DFT results

## Mg3 N4 W1 (C2/m)
mBJ results
m_e*: 1.52 m0

## Bi1 Rb1 S2 (R3m)
DD-RSH-CAM results
computed E_g (direct): 2.577 eV

## Ag1 B1 Ge1 Se4 (I4̄)
DD-RSH-CAM results
photon energy at which the absorption coefficient reaches 10 μm⁻¹: 2.847 eV
optical reflectance for 589 nm light: 24.88 %
real part of the complex refractive index at 589 nm: 2.991
extinction coefficient at 589 nm: 0.000
real part of the complex refractive index at 193 nm: 2.310
extinction coefficient at 193 nm: 1.747

## ordered Ga₀.₅In₀.₅N (P3̄m1)
SCAN+rVV10 results
V/N: 13.0 Å^3/atom